Computed values

Hf₃IrAl₃Si₂ (P-62m); DFT (PBEsol); average DOS within approximately ±0.2 eV of the Fermi level: 0.613 states/eV per atom; Hill shear modulus: 66.98 GPa; E_Hill: 175.6 GPa; stiffness matrix element C11: 214.6 GPa; stiffness matrix element C12: 119.3 GPa; stiffness matrix element C13: 118.1 GPa